## TiCl4 adsorbed on bare RuO2(110), coverage 0.85 per nm², intact
r2SCAN+rVV10 results
remark: this method missed its lab check; the slab's magnetism is unchecked; the slab's magnetism is probably much exaggerated; at best metastable, as a reacted form is lower in r2SCAN+rVV10
adsorption energy (negative if bound): -1.36 eV

## O₃ on chlorinated m-HfO₂(-111) with 2.3 on-top and 6.9 bridge-bonded Cl per nm², molecular adsorption, coverage 0.76 nm⁻²
RPBE-D3//r2SCAN+rVV10 results
remark: not checked against measurements; at best metastable, as a reacted form is lower in r2SCAN+rVV10
adsorption energy (negative if bound): -0.14 eV

## aniline adsorbed on bare α-quartz SiO2(0001), closed by siloxane bridges, molecular adsorption, coverage 0.70 nm⁻²
r2SCAN+rVV10 results
remark: not checked against measurements
adsorption energy (negative if bound): -0.52 eV

## AlMe2(OiPr) adsorbed on Si0.5Ge0.5(100)-(2×1), with one Cl on each dimer atom, coverage 0.82 per nm², intact
rev-vdW-DF2//r2SCAN+rVV10 results
remark: not checked against measurements; one random arrangement of the alloy; counts from the monomer, though the vapour can be largely dimers; at best metastable, as a reacted form is lower in r2SCAN+rVV10
adsorption energy (negative if bound): -0.45 eV

## SiF₂/Si(100)-(2×1)-Cl (one Cl bonded to each dimer atom), molecular adsorption, coverage 0.85 nm⁻²
RPBE-D3//r2SCAN+rVV10 results
remark: not checked against measurements; at best metastable, as a reacted form is lower in r2SCAN+rVV10
adsorption energy (negative if bound): -0.17 eV

## SiMe2(NMe2)2 adsorbed on amorphous Al2O3 with 7.2 OH per nm², molecular adsorption, coverage 0.90 nm⁻²
ωB97M-V//r2SCAN+rVV10 results
remark: not checked against measurements; one small patch, and a learned potential made the glass; the surface is metastable, as it has a lower form
adsorption energy (negative if bound): -1.53 eV

## MoOBr* on Mo(110)
optB88-vdW//rev-vdW-DF2 results
remark: the same calculation in rev-vdW-DF2 missed its lab check
adsorption energy (negative if bound): -6.04 eV
formation energy (against Mo(s), HBr(g), H2O(g) and H2(g)): -2.93 eV

## NH3 adsorbed on Ir(111) precovered with 3.1 acac per nm², 1.61 nm² cell, acac: acetylacetonate
optB88-vdW//rev-vdW-DF2 results
remark: the same calculation in rev-vdW-DF2 missed its lab check on clean surfaces; the layer rearranges into a higher form than its reference, and a lower one may exist; the layer has a lower arrangement that the search missed; the search may have missed a lower arrangement of the layer
adsorption energy (negative if bound): -0.72 eV

## cyclo[CH(CH₃)CH₂CH₂CH₂CH₂]* on Ru(0001)
RPBE//rev-vdW-DF2 results
remark: the same calculation in rev-vdW-DF2 missed its lab check
adsorption energy (negative if bound): 0.39 eV
formation energy (against CH4(g) and H2(g)): 5.24 eV

## ZnEt2 adsorbed on bare Ge(100), with buckled dimers (p(2×2)), molecular adsorption, coverage 0.78 nm⁻²
r2SCAN+rVV10 results
remark: this method missed its lab check; at best metastable, as a reacted form is lower in r2SCAN+rVV10
adsorption energy (negative if bound): -0.94 eV

## H2S adsorbed on hydroxylated anatase TiO2(001), with 4.7 terminal OH per nm², coverage 0.78 per nm², intact
rev-vdW-DF2//r2SCAN+rVV10 results
remark: not checked against measurements; the real surface's reconstruction is left out
adsorption energy (negative if bound): -0.43 eV

## Al(C2H5)2(EtCp) adsorbed on Al/Co-terminated CoAl(110)
rev-vdW-DF2 results
remark: this method missed its lab check
adsorption energy (negative if bound): -3.08 eV
formation energy (against Al(s), CH4(g) and H2(g)): 6.65 eV